First-principles data

With r²SCAN, we obtain for an O atom (bonded to 3 In and 1 Zn; 3.59 Å from the defect) at interstitial H (charge +1; as a hydroxyl; nearest metals Zn at 2.5 Å, Zn at 2.6 Å, Zn at 2.6 Å, In at 2.6 Å and In at 2.8 Å) in a-In-Zn-O (cation ratio In:Zn = 1:1) (remark: such values missed their lab check; a learned potential made the glass; the sign means little, as η is near 1) an oxygen-17 quadrupolar coupling C_Q of 2.34 MHz and a quadrupolar asymmetry parameter η_Q of 0.97. With HSE06 on r2SCAN geometries, we obtain for an O atom (bonded to 1 In and 2 Ga; 3.69 Å from the defect) at an O vacancy (charge +2; the missing O was bonded to 2 In and 2 Ga; nearest metals Ga at 2.3 Å, In at 2.4 Å, Ga at 2.4 Å, In at 2.4 Å and Ga at 3.3 Å) in amorphous In-Ga oxide (In:Ga = 1:2) (remark: such values missed their lab check; a learned potential made the glass) an oxygen-17 quadrupolar coupling C_Q of 5.92 MHz. Calculations on an O atom (bonded to 1 Ga and 2 Zn at 1.84 to 1.97 Å) in a-Ga-Zn-O (cation ratio Ga:Zn = 2:1) (no defects, quench #8) with r2SCAN with semicore states (remark: such values missed their lab check; a learned potential made the glass) yield an oxygen-17 quadrupolar coupling C_Q of 3.58 MHz. With LAK on r2SCAN geometries, we obtain for an O atom (bonded to 2 In and 1 Zn at 1.92 to 2.10 Å) in amorphous 5:1:3 indium-gallium-zinc oxide (no defects, quench #6) (remark: such values missed their lab check; a learned potential made the glass) an oxygen-17 quadrupolar coupling C_Q of 3.72 MHz. Calculations on an O atom (bonded to 2 Ga and 1 Zn; 3.78 Å from the defect) at an O vacancy holding two H (charge 0; as two H on metals; the missing O was bonded to 3 Ga; nearest metals Ga at 1.9 Å, Ga at 2.1 Å, Ga at 2.6 Å, Ga at 3.0 Å and Ga at 3.4 Å) in a-Ga-Zn-O (cation ratio Ga:Zn = 5:1) with LAK on r2SCAN geometries (remark: such values missed their lab check; a learned potential made the glass; the sign means little, as η is near 1) yield an oxygen-17 quadrupolar coupling C_Q of -4.13 MHz. With LAK on r2SCAN geometries, we obtain for an O atom (bonded to 2 In and 2 Zn at 1.92 to 2.28 Å) in amorphous 2:1:3 indium-gallium-zinc oxide (no defects, quench #5) (remark: such values missed their lab check; a learned potential made the glass) an oxygen-17 quadrupolar coupling C_Q of 1.96 MHz. With r²SCAN, we obtain for an O atom (bonded to 1 Ga and 2 Zn; 3.37 Å from the defect) at an O vacancy (charge 0; the missing O was bonded to 1 Ga and 2 Zn; nearest metals Ga at 1.5 Å, Zn at 1.5 Å, Zn at 1.8 Å, Ga at 3.1 Å and Zn at 3.2 Å) in a-Ga-Zn-O (cation ratio Ga:Zn = 1:5) (remark: such values missed their lab check; a learned potential made the glass) an oxygen-17 quadrupolar coupling C_Q of 4.75 MHz and a quadrupolar asymmetry parameter η_Q of 0.38. Calculations on an O atom (bonded to 1 Ga and 2 Zn; 3.42 Å from the defect) at an O vacancy with one H 3.9 Å away (charge -1; as H on metal; the missing O was bonded to 3 Ga; the metals nearest to the vacant site are Ga at 1.3 Å, Ga at 1.5 Å, Zn at 1.8 Å, Zn at 3.2 Å and Zn at 3.3 Å) in a-Ga-Zn-O (cation ratio Ga:Zn = 1:1) with LAK on r2SCAN geometries (remark: such values missed their lab check; a learned potential made the glass; metals trap two of the electrons) yield an oxygen-17 quadrupolar coupling C_Q of 3.54 MHz. Calculations on an O atom (bonded to 1 In and 3 Zn; 3.63 Å from the defect) at an O vacancy (charge 0; the missing O was bonded to 1 In and 3 Zn; nearest metals Zn at 1.7 Å, Zn at 1.8 Å, In at 2.2 Å, Zn at 2.7 Å and In at 3.0 Å) in amorphous In-Zn oxide (In:Zn = 1:2) with HSE06 on r2SCAN geometries (remark: such values missed their lab check; a learned potential made the glass; it may ionize in a larger cell; includes a lasting rearrangement of the glass) yield an oxygen-17 quadrupolar coupling C_Q of 2.21 MHz. With HSE06 on r2SCAN geometries, we obtain for an O atom (bonded to 2 In and 1 Ga; 3.83 Å from the defect) at interstitial H (charge +1; as a hydroxyl; nearest metals Ga at 2.4 Å, Ga at 2.5 Å, Ga at 3.2 Å, Ga at 3.2 Å and In at 3.5 Å) in amorphous In-Ga-Zn oxide (In:Ga:Zn = 2:3:1) (remark: such values missed their lab check; a learned potential made the glass; includes a lasting rearrangement of the glass) an oxygen-17 quadrupolar coupling C_Q of 4.93 MHz. Calculations on an O atom (bonded to 1 In, 1 Ga and 2 Zn; 2.86 Å from the defect) at an O vacancy with one H 2.3 Å away (charge +1; as H on metal; the missing O was bonded to 1 In, 1 Ga and 2 Zn; the metals nearest to the vacant site are Ga at 2.0 Å, Zn at 2.2 Å, Zn at 2.4 Å, In at 3.0 Å and Ga at 3.1 Å) in InGaZnO₄ in the amorphous state with LAK on r2SCAN geometries (remark: such values missed their lab check; a learned potential made the glass) yield an oxygen-17 quadrupolar coupling C_Q of 2.85 MHz. With LAK on r2SCAN geometries, we obtain for an O atom (bonded to 3 In; to 3 In and 1 Zn without the defect; 2.28 Å from the defect) at an O vacancy (charge +2; the missing O was bonded to 3 In; nearest metals In at 2.3 Å, In at 2.4 Å, In at 2.8 Å, In at 3.6 Å and In at 3.6 Å) in amorphous In-Ga-Zn oxide (In:Ga:Zn = 4:1:1) (remark: such values missed their lab check; a learned potential made the glass; includes a lasting rearrangement of the glass) an oxygen-17 quadrupolar coupling C_Q of 3.96 MHz. Calculations on an O atom (bonded to 2 In, 1 Ga and 1 Zn; 2.62 Å from the defect) at interstitial H (charge -1; as H on metal; nearest metals Zn at 1.7 Å, Zn at 1.8 Å, In at 3.0 Å, Ga at 3.0 Å and In at 3.2 Å) in amorphous In-Ga-Zn oxide (In:Ga:Zn = 2:1:2) with r²SCAN (remark: such values missed their lab check; a learned potential made the glass; usually not the lowest form at this charge) yield an oxygen-17 quadrupolar coupling C_Q of 3.68 MHz and a quadrupolar asymmetry parameter η_Q of 0.18. With r²SCAN, we obtain for an O atom (bonded to 3 Ga; 3.11 Å from the defect) at interstitial H (charge -1; as a hydroxyl; nearest metals Ga at 2.5 Å, Ga at 2.5 Å, Ga at 2.8 Å, Ga at 2.9 Å and Ga at 3.1 Å) in Ga₂O₃ in the amorphous state (remark: such values missed their lab check; a learned potential made the glass; metals trap two of the electrons) an oxygen-17 quadrupolar coupling C_Q of 5.14 MHz and a quadrupolar asymmetry parameter η_Q of 0.14. With r²SCAN, we obtain for an O atom (bonded to 3 In; 3.77 Å from the defect) at an O vacancy (charge 0; the missing O was bonded to 3 In and 1 Ga; nearest metals In at 2.0 Å, In at 2.1 Å, In at 2.1 Å, Ga at 2.3 Å and Ga at 4.0 Å) in a-In-Ga-O (cation ratio In:Ga = 2:1) (remark: such values missed their lab check; a learned potential made the glass; it may ionize in a larger cell) an oxygen-17 quadrupolar coupling C_Q of -5.52 MHz and a quadrupolar asymmetry parameter η_Q of 0.80. With HSE06 on r2SCAN geometries, we obtain for an O atom (neighbours Zn at 1.92 Å (which has 4 O), Zn at 1.98 Å (4 O), Zn at 2.04 Å (4 O), Zn at 2.14 Å (4 O); 2.38 Å from the defect) at an O vacancy holding two H (charge 0; as two H on metals; the missing O was bonded to 4 Zn; nearest metals Zn at 1.7 Å, Zn at 2.0 Å, Zn at 2.5 Å, Zn at 3.1 Å and Zn at 3.4 Å) in amorphous In-Zn oxide (In:Zn = 1:3) (remark: such values missed their lab check; a learned potential made the glass; includes a lasting rearrangement of the glass; the sign means little, as η is near 1) an oxygen-17 quadrupolar coupling C_Q of -2.85 MHz and a quadrupolar asymmetry parameter η_Q of 0.98.